Computed values

Formula & Symmetry & Functional & Remark & Calculated bandgap [eV] \\
\hline
Na2S2Zn & Ibam, No. 72 & evGW0 & - & 4.67 \\
CrNaO4P & P21/m, No. 11 & r2SCAN+U+rVV10 & - & 2.13 \\
Br3SrTl & Pnma, No. 62 & HSE & - & 3.85 \\
Ir2Li5Mg2Tm & R-3m, No. 166 & r²SCAN & 4f levels left out & 0.00 \\